DFT results

We ran rVV10 on orthorhombic InGaTe3 (Cmc21, No. 36) and found that its volume is 33.5 Å³/atom.

When hexagonal YZn2 (P-62m, No. 189) is calculated with HSE06, the volume is 20.3 Å³/atom.

When cubic BaCu2 (Fd-3m, No. 227) is calculated with PBEsol (remark: without LO-TO splitting), the highest zone-center phonon frequency is 128 cm-1.

When PtS2 (P63mc) (+0.8% biaxial strain in the (0001) plane) is calculated with v2-sregTM, the calculated smallest direct gap is 1.143 eV.